H_i in amorphous InGaZnO4 generated with a cooling rate of 3 K/ps, q = -1, hydroxyl with O–Ga = 1.83 Å and O–Zn = 1.97 Å, next O at 1.65 Å from H by DFT (r2SCAN) (remark: a learned potential made the glass; this method's wavenumbers just missed their lab check) => harmonic wavenumber of the O–H stretching mode 2969 cm-1, O-H bond length 1.002 angstrom, Bader charge of H 0.63 e
H at an interstitial site in amorphous In-Ga-Zn oxide (In:Ga:Zn = 10:1:1 at. ratio), charge +1 (hydroxyl), O–In bond lengths 2.24, 2.29 and 2.34 Å, H to next O 2.4 Å by DFT (r2SCAN) (remark: a learned potential made the glass; this method's wavenumbers just missed their lab check) => harmonic wavenumber of the O–H stretching mode 3624 cm-1, O-H bond length 0.974 angstrom, Bader charge of H 0.58 e
H_i in a-Ga-Zn-O (Ga:Zn = 1:5), charge +1 (hydroxyl), O–Zn bond lengths 2.01, 2.09 and 2.18 Å, H to next O 2.57 Å by DFT (r2SCAN) (remark: a learned potential made the glass; this method's wavenumbers just missed their lab check) => harmonic wavenumber of the O–H stretching mode 3688 cm-1, O-H bond length 0.969 angstrom, Bader charge of H 0.59 e
interstitial H in amorphous In-Ga oxide (In:Ga = 1:2), charge +1, as a hydroxyl whose O is bonded to Ga at 1.87 Å, Ga at 1.96 Å, with the next O 2.17 Å from H by DFT (r2SCAN) (remark: a learned potential made the glass; this method's wavenumbers just missed their lab check) => harmonic wavenumber of the O–H stretching mode 3572 cm-1, O-H bond length 0.976 angstrom, Bader charge of H 0.64 e
H_i in a-In-Sn-O (In:Sn = 9:1), charge +1 (hydroxyl), O–In bond lengths 2.23, 2.27 and 2.39 Å, H to next O 1.77 Å by DFT (r2SCAN) (remark: a learned potential made the glass; this method's wavenumbers just missed their lab check) => harmonic wavenumber of the O–H stretching mode 3212 cm-1, O-H bond length 0.991 angstrom, Bader charge of H 0.62 e
H at an interstitial site in amorphous In-Ga-Zn oxide (In:Ga:Zn = 2:3:1 at. ratio), q = +1, O–H configuration, O bonds to In/Ga/In of 2.09/2.15/2.29 Å, second-shortest H–O distance 1.95 Å by DFT (r2SCAN) (remark: a learned potential made the glass; this method's wavenumbers just missed their lab check) => harmonic wavenumber of the O–H stretching mode 3471 cm-1, O-H bond length 0.978 angstrom, Bader charge of H 0.62 e
H_i in a-Ga-Zn-O (Ga:Zn = 2:1), +1 charge, hydroxyl H on an O linked to Ga at 1.87, 1.98 Å, next O at 1.8 Å from H by DFT (r2SCAN) (remark: a learned potential made the glass; this method's wavenumbers just missed their lab check) => harmonic wavenumber of the O–H stretching mode 3430 cm-1, O-H bond length 0.980 angstrom, Bader charge of H 0.63 e
H_i in a-In-Zn-O (In:Zn = 1:5), charge +1 (hydroxyl), O–Zn bond lengths 2.01 and 2.10 Å, O–In 2.15 Å, H to next O 1.69 Å by DFT (r2SCAN) (remark: a learned potential made the glass; this method's wavenumbers just missed their lab check) => harmonic wavenumber of the O–H stretching mode 3092 cm-1, O-H bond length 0.997 angstrom, Bader charge of H 0.61 e
H_i in a-In-Zn-O (In:Zn = 5:1), charge -1 (hydroxyl), O–In bond lengths 2.12, 2.24 and 2.50 Å, H to next O 1.68 Å by DFT (r2SCAN) (remark: a learned potential made the glass; this method's wavenumbers just missed their lab check) => harmonic wavenumber of the O–H stretching mode 2954 cm-1, O-H bond length 1.003 angstrom, Bader charge of H 0.62 e
H at an interstitial site in amorphous In-Ga-Zn oxide (In:Ga:Zn = 1:4:1 at. ratio), q = +1, hydroxyl with O–Ga = 1.87 Å and O–In = 2.25 Å, next O at 2.42 Å from H by DFT (r2SCAN) (remark: a learned potential made the glass; this method's wavenumbers just missed their lab check) => harmonic wavenumber of the O–H stretching mode 3669 cm-1, O-H bond length 0.971 angstrom, Bader charge of H 0.61 e
interstitial H in amorphous In-Ga oxide (In:Ga = 3:1), charge -1, as a hydroxyl whose O is bonded to In at 2.23 Å, In at 2.24 Å, In at 2.35 Å, with the next O 1.47 Å from H by DFT (r2SCAN) (remark: a learned potential made the glass; this method's wavenumbers just missed their lab check) => harmonic wavenumber of the O–H stretching mode 2466 cm-1, O-H bond length 1.027 angstrom, Bader charge of H 0.61 e
H_i in a-In-Ga-O (In:Ga = 1:1), q = +1, H attached to an O that binds Ga at 1.83 Å, In at 2.16 Å and In at 2.26 Å, with the second-nearest O 1.26 Å from H by DFT (r2SCAN) (remark: a learned potential made the glass; this method's wavenumbers just missed their lab check) => harmonic wavenumber of the O–H stretching mode 1520 cm-1, O-H bond length 1.110 angstrom, Bader charge of H 0.63 e
H at an interstitial site in amorphous In-Ga-Zn oxide (In:Ga:Zn = 5:1:6 at. ratio), charge +1 (hydroxyl), O–Zn bond lengths 2.12 and 2.18 Å, O–In 2.22 Å, H to next O 2.39 Å by DFT (r2SCAN) (remark: a learned potential made the glass; this method's wavenumbers just missed their lab check) => harmonic wavenumber of the O–H stretching mode 3653 cm-1, O-H bond length 0.972 angstrom, Bader charge of H 0.58 e
H at an interstitial site in amorphous In-Ga-Zn oxide (In:Ga:Zn = 4:1:1 at. ratio), charge +1 (hydroxyl), O–In bond lengths 2.28, 2.41 and 2.48 Å, H to next O 2.4 Å by DFT (r2SCAN) (remark: a learned potential made the glass; this method's wavenumbers just missed their lab check) => harmonic wavenumber of the O–H stretching mode 3748 cm-1, O-H bond length 0.965 angstrom, Bader charge of H 0.54 e
H at an interstitial site in amorphous In-Ga-Zn oxide (In:Ga:Zn = 3:1:2 at. ratio), q = +1, H attached to an O that binds Zn at 1.94 Å, In at 2.13 Å and In at 2.31 Å, with the second-nearest O 1.45 Å from H by DFT (r2SCAN) (remark: a learned potential made the glass; this method's wavenumbers just missed their lab check) => harmonic wavenumber of the O–H stretching mode 2186 cm-1, O-H bond length 1.046 angstrom, Bader charge of H 0.62 e
H at an interstitial site in amorphous In-Ga-Zn oxide (In:Ga:Zn = 2:1:3 at. ratio), charge +1 (hydroxyl), O–In bond lengths 2.16, 2.20 and 2.36 Å, H to next O 2.0 Å by DFT (r2SCAN) (remark: a learned potential made the glass; this method's wavenumbers just missed their lab check) => harmonic wavenumber of the O–H stretching mode 3551 cm-1, O-H bond length 0.975 angstrom, Bader charge of H 0.59 e
H_i in a-Ga-Zn-O (Ga:Zn = 1:1), q = +1, O–H configuration, O bonds to Zn/Ga/Zn of 2.05/2.08/2.15 Å, second-shortest H–O distance 2.1 Å by DFT (r2SCAN) (remark: a learned potential made the glass; this method's wavenumbers just missed their lab check) => harmonic wavenumber of the O–H stretching mode 3513 cm-1, O-H bond length 0.978 angstrom, Bader charge of H 0.59 e
interstitial H in amorphous In-Ga oxide (In:Ga = 2:1), charge +1, as a hydroxyl whose O is bonded to Ga at 1.84 Å, In at 2.21 Å, with the next O 1.78 Å from H by DFT (r2SCAN) (remark: a learned potential made the glass; this method's wavenumbers just missed their lab check) => harmonic wavenumber of the O–H stretching mode 3500 cm-1, O-H bond length 0.976 angstrom, Bader charge of H 0.64 e
H at an interstitial site in amorphous In-Ga-Zn oxide (In:Ga:Zn = 2:2:1 at. ratio), q = -1, hydroxyl with O–Ga = 1.88 Å and O–In = 2.13 Å, next O at 2.03 Å from H by DFT (r2SCAN) (remark: a learned potential made the glass; this method's wavenumbers just missed their lab check) => harmonic wavenumber of the O–H stretching mode 3630 cm-1, O-H bond length 0.972 angstrom, Bader charge of H 0.61 e
interstitial hydrogen in amorphous Ga2O3, -1 charge, hydroxyl H on an O linked to Ga at 1.91, 2.00 Å, next O at 2.44 Å from H by DFT (r2SCAN) (remark: a learned potential made the glass; this method's wavenumbers just missed their lab check) => harmonic wavenumber of the O–H stretching mode 3787 cm-1, O-H bond length 0.963 angstrom, Bader charge of H 0.59 e
interstitial H in amorphous In-Zn oxide (In:Zn = 1:1), charge -1, as a hydroxyl whose O is bonded to Zn at 1.98 Å, In at 2.24 Å, with the next O 1.58 Å from H by DFT (r2SCAN) (remark: a learned potential made the glass; this method's wavenumbers just missed their lab check) => harmonic wavenumber of the O–H stretching mode 2993 cm-1, O-H bond length 0.999 angstrom, Bader charge of H 0.60 e
H_i in a-In-Zn-O (In:Zn = 2:1), charge +1 (hydroxyl), O–In bond lengths 2.18, 2.30 and 2.63 Å, H to next O 2.14 Å by DFT (r2SCAN) (remark: a learned potential made the glass; this method's wavenumbers just missed their lab check) => harmonic wavenumber of the O–H stretching mode 3513 cm-1, O-H bond length 0.978 angstrom, Bader charge of H 0.60 e
H at an interstitial site in amorphous In-Ga-Zn oxide (In:Ga:Zn = 1:1:4 at. ratio), q = -1, H attached to an O that binds Ga at 1.92 Å, Zn at 2.11 Å and Zn at 2.19 Å, with the second-nearest O 1.9 Å from H by DFT (r2SCAN) (remark: a learned potential made the glass; this method's wavenumbers just missed their lab check) => harmonic wavenumber of the O–H stretching mode 3315 cm-1, O-H bond length 0.987 angstrom, Bader charge of H 0.62 e
interstitial H in amorphous In-Ga-Sn-Zn oxide (In:Ga:Sn:Zn = 2:1:1:2), charge -1, as a hydroxyl whose O is bonded to Zn at 1.94 Å, In at 2.04 Å, with the next O 1.47 Å from H by DFT (r2SCAN) (remark: a learned potential made the glass; this method's wavenumbers just missed their lab check) => harmonic wavenumber of the O–H stretching mode 2540 cm-1, O-H bond length 1.024 angstrom, Bader charge of H 0.61 e
H at an interstitial site in amorphous In-Ga-Zn oxide (In:Ga:Zn = 3:1:1 at. ratio), q = +1, H attached to an O that binds Zn at 1.94 Å, In at 2.29 Å and In at 2.33 Å, with the second-nearest O 2.29 Å from H by DFT (r2SCAN) (remark: a learned potential made the glass; this method's wavenumbers just missed their lab check) => harmonic wavenumber of the O–H stretching mode 3655 cm-1, O-H bond length 0.969 angstrom, Bader charge of H 0.55 e
interstitial H in amorphous In-Zn oxide (In:Zn = 1:2), charge -1, as a hydroxyl whose O is bonded to Zn at 1.97 Å, Zn at 2.02 Å, Zn at 2.14 Å, with the next O 2.38 Å from H by DFT (r2SCAN) (remark: a learned potential made the glass; this method's wavenumbers just missed their lab check) => harmonic wavenumber of the O–H stretching mode 3670 cm-1, O-H bond length 0.969 angstrom, Bader charge of H 0.58 e
H at an interstitial site in amorphous In-Ga-Zn oxide (In:Ga:Zn = 2:1:1 at. ratio), charge -1 (hydroxyl), O–Zn bond lengths 2.05 and 2.11 Å, O–In 2.23 Å, H to next O 1.97 Å by DFT (r2SCAN) (remark: a learned potential made the glass; this method's wavenumbers just missed their lab check) => harmonic wavenumber of the O–H stretching mode 3541 cm-1, O-H bond length 0.976 angstrom, Bader charge of H 0.61 e
interstitial H in amorphous Ga-Zn oxide (Ga:Zn = 1:2), charge -1, as a hydroxyl whose O is bonded to Zn at 1.88 Å, Zn at 1.90 Å, with the next O 1.97 Å from H by DFT (r2SCAN) (remark: a learned potential made the glass; this method's wavenumbers just missed their lab check) => harmonic wavenumber of the O–H stretching mode 3542 cm-1, O-H bond length 0.973 angstrom, Bader charge of H 0.59 e
interstitial H in amorphous In-Ga oxide (In:Ga = 1:5), charge +1, as a hydroxyl whose O is bonded to Ga at 1.87 Å, Ga at 1.99 Å, with the next O 2.34 Å from H by DFT (r2SCAN) (remark: a learned potential made the glass; this method's wavenumbers just missed their lab check) => harmonic wavenumber of the O–H stretching mode 3696 cm-1, O-H bond length 0.969 angstrom, Bader charge of H 0.62 e
H at an interstitial site in amorphous In-Ga-Zn oxide (In:Ga:Zn = 5:1:3 at. ratio), q = +1, O–H configuration, O bonds to In/Zn/In of 2.11/2.13/2.28 Å, second-shortest H–O distance 1.63 Å by DFT (r2SCAN) (remark: a learned potential made the glass; this method's wavenumbers just missed their lab check) => harmonic wavenumber of the O–H stretching mode 3044 cm-1, O-H bond length 0.999 angstrom, Bader charge of H 0.63 e
H_i in a-Ga-Zn-O (Ga:Zn = 5:1), +1 charge, hydroxyl H on an O linked to Ga at 1.89, 1.92 Å, next O at 2.17 Å from H by DFT (r2SCAN) (remark: a learned potential made the glass; this method's wavenumbers just missed their lab check) => harmonic wavenumber of the O–H stretching mode 3634 cm-1, O-H bond length 0.972 angstrom, Bader charge of H 0.62 e
H at an interstitial site in amorphous In-Ga-Zn oxide (In:Ga:Zn = 1:3:6 at. ratio), q = +1, hydroxyl with O–Zn = 1.97 Å and O–In = 2.15 Å, next O at 2.22 Å from H by DFT (r2SCAN) (remark: a learned potential made the glass; this method's wavenumbers just missed their lab check) => harmonic wavenumber of the O–H stretching mode 3636 cm-1, O-H bond length 0.970 angstrom, Bader charge of H 0.57 e